Calculated properties

Q: What does r2SCAN give for monoclinic BaIrP₂O₈ (space group C2/m)?
A: The average Bader volume of Ba is 25.0 Å³, the average Bader volume of Ir is 12.0 Å³, the average Bader volume of P is 2.9 Å³ and the average Bader volume of O is 14.9 Å³.

Q: What does r2SCAN give for tetragonal GaZn₂Mg (space group P4/mmm)?
A: The imaginary part of the dielectric constant due to interband transitions at 3 eV is 6.6 and the imaginary part of the dielectric constant due to interband transitions at 5 eV is 1.9.

Task: estimate the r2SCAN + spin-orbit coupling result for orthorhombic RaSeCl (space group Immm).
Answer: VB spin splitting 0.00 meV, α (VB spin splitting) 0.00 eV Å, CB spin splitting 0.00 meV and conduction-band spin-splitting constant α 0.00 eV Å

Q: What does r2SCAN give for IrSi2 (space group Cmce)?
A: The reflectance trough wavelength is 450 nm and the reflectance at the dip is 31 %.

Q: What does r2SCAN give for MnPd5Ga (space group P4/mmm)?
A: The bulk modulus B is 150 GPa.

Task: estimate the r2SCAN shifted to the HSE06 gap result for triclinic RuAs₃ (space group P1̄).
Answer: theoretical excess of the optical onset over the energy gap 0.14 eV, direct absorption onset at α = 10 μm⁻¹ 1.88 eV, direct absorption coefficient at 589 nm 16 per μm and theoretical maximum power conversion efficiency of a 0.5 μm thick solar cell from direct absorption 27.2 %

Task: estimate the r2SCAN+U result for monoclinic Li₂CrP₂O₈ (space group Cc).
Answer: average Bader volume of Li 3.4 Å³, average Bader volume of Cr 6.8 Å³, average Bader volume of P 2.8 Å³ and average Bader volume of O 16.0 Å³

Q: What does r2SCAN give for hexagonal ScAg₃F₆ (space group P6₃22)?
A: The effective hole mass parallel to the ab plane is 44 mₑ and the hole effective mass along c is 25 mₑ.